DFT results

LaBiI6 [P-6]; r2SCAN+rVV10; crystallographic density Dx 5.64 g cm⁻³; signed distance to the hull of all other phases (positive above) 65 meV per atom; cohesive energy 3.02 eV per atom
silver nickel oxide [C2/m]; r2SCAN+U; crystallographic density Dx 7.19 g cm⁻³; signed distance to the hull of all other phases (positive above) -30 meV per atom; total DOS at the Fermi energy 0.24 per eV per atom